DFT results

Formula	Symmetry	System	Functional	Remark	Result	measured
KBiHf2O6	Amm2	-	DFT (PBE)	-	hole conductivity effective mass (directional harmonic mean) 1.725 mₑ	-
NaIn₅S₈	F4̄3m	-	DFT (PBE)	doubtful	hole conductivity effective mass (directional harmonic mean) 1.155 mₑ	-
Ti2Si3C5	R3m	+1.2% biaxial strain in the (0001) plane	rSCAN	doubtful	hole conductivity effective mass (directional harmonic mean) 2.154 mₑ	-
SnSi3O8	P3	on the lattice of GeSi3O8	r2SCAN meta-GGA	-	hole conductivity effective mass (directional harmonic mean) 2.285 mₑ	-
BaCaTi₂O₆	Fm3̄m	-0.75% biaxial strain in the (111) plane	vdW-DF-cx	doubtful: the result may have an error that comes from the set-up or the analysis	hole conductivity effective mass (directional harmonic mean) 1.175 mₑ	-
Li₈S₃O	Pm3̄m	-	r2SCAN meta-GGA	-	hole conductivity effective mass (directional harmonic mean) 0.828 mₑ	-
TiO2	Fd-3m	-	GLLB-SC	doubtful	hole conductivity effective mass (directional harmonic mean) 1.835 mₑ	TiO2 (anatase, I41/amd): hole mass 0.8 m_e
4H-SiC	-	-	DFT-LDA	-	hole conductivity effective mass (directional harmonic mean) 0.660 mₑ	hole mass 1 m_e (4H, 300 K)
TiBiLa₂O₆	R3	-	DFT (PBEsol)	doubtful	hole conductivity effective mass (directional harmonic mean) 3.010 mₑ	-
tetragonal SrSnO₃	I4/mcm	+1.5% uniaxial strain along [001]	DFT (PBEsol)	doubtful	hole conductivity effective mass (directional harmonic mean) 2.140 mₑ	-
WMoS₃Se	Cm	+3% biaxial strain in the (100) plane	PBE+D3(BJ)	doubtful: the gap is so narrow that the bands may be inverted	hole conductivity effective mass (directional harmonic mean) 0.616 mₑ	-
SnCdO₂	Cm	on the lattice of SnZnO2	DFT-LDA	-	hole conductivity effective mass (directional harmonic mean) 0.375 mₑ	-
KLaTi2O6	Pmm2	-	DFT (PBE)	doubtful	hole conductivity effective mass (directional harmonic mean) 1.166 mₑ	-
Cs₂AgScCl₆	P3̄m1	-	DFT (PBE)	doubtful	hole conductivity effective mass (directional harmonic mean) 6.088 mₑ	-
CaSrTi₂O₆	P4mm	-	r2SCAN meta-GGA	doubtful	hole conductivity effective mass (directional harmonic mean) 1.363 mₑ	-
RbKH4N2	Pm	-	AM05	doubtful	hole conductivity effective mass (directional harmonic mean) 1.478 mₑ	-
ottemannite Sn₂S₃	Pnma	+0.75% shear strain between [010] and [001]	rev-vdW-DF2	-	hole conductivity effective mass (directional harmonic mean) 0.719 mₑ; E_strained − E_unstrained 0.075 meV/atom; τ_shear 0.143 GPa	-
W₃MoSSe₇	P3m1	+2% biaxial strain in the (0001) plane	optB88-vdW	-	hole conductivity effective mass (directional harmonic mean) 0.874 mₑ	-
Ba2AlTaO6	P4/mmm	+3.6% shear strain between [100] and [001]	r2SCAN meta-GGA	doubtful	hole conductivity effective mass (directional harmonic mean) 1.531 mₑ	-
In4GaP5	Imm2	-3.6% uniaxial strain along [001], other dimensions held	DFT (PBEsol)	-	hole conductivity effective mass (directional harmonic mean) 0.166 mₑ; E_strained − E_unstrained 10.27 meV/atom; σ_uniaxial (tensile > 0) -3.750 GPa	-
Sr2SnTiO6	Pmm2	-	DFT (PBEsol)	doubtful	hole conductivity effective mass (directional harmonic mean) 1.096 mₑ	-
gamma-CuI	-	+2% biaxial strain in the (111) plane, other dimensions held	DFT (PBE)	-	hole conductivity effective mass (directional harmonic mean) 0.447 mₑ; E_strained − E_unstrained 5.946 meV/atom; avg. in-plane stress (+ = tension) 1.635 GPa	unstrained CuI (γ, F-43m): hole mass 1.4 m_e
TlSbO₃	R3̄	-	DFT-LDA	doubtful: it relaxed to a cell whose proportions differ from the given one's by over 8%	hole conductivity effective mass (directional harmonic mean) 2.316 mₑ	-
Hf₄Pt₃NiGe₄	R3m	on the lattice of Ti4Pt3NiGe4	SCAN	-	hole conductivity effective mass (directional harmonic mean) 0.498 mₑ	-
SnGeSi₄N₈	Pm	-3% biaxial strain in the (001) plane	DFT (PBEsol)	doubtful	hole conductivity effective mass (directional harmonic mean) 4.736 mₑ	-
Mg4PbSiO8	F-43m	+1% biaxial strain in the (111) plane	DFT (PBE)	doubtful	hole conductivity effective mass (directional harmonic mean) 3.126 mₑ	-
GeSi₃O₈	C2	-0.8% biaxial strain in the (001) plane	PBE+D3(BJ)	-	hole conductivity effective mass (directional harmonic mean) 2.362 mₑ	-
ScHf₂TaO₈	I4̄	-	DFT (PBE)	-	hole conductivity effective mass (directional harmonic mean) 1.700 mₑ	-
PbMgFeH₆	F4̄3m	at 8 GPa	revPBE	-	hole conductivity effective mass (directional harmonic mean) 2.539 mₑ	-
InGa₅N₆	Cm	+1% uniaxial strain along [100]	GLLB-SC	-	hole conductivity effective mass (directional harmonic mean) 0.468 mₑ	-
CdHgS₂	Cm	-0.5% uniaxial strain along [100]	DFT (PBEsol)	doubtful: the gap is so narrow that the bands may be inverted	hole conductivity effective mass (directional harmonic mean) 0.115 mₑ	-
In4AlP5	Imm2	-	DFT (PBEsol)	-	hole conductivity effective mass (directional harmonic mean) 0.165 mₑ	-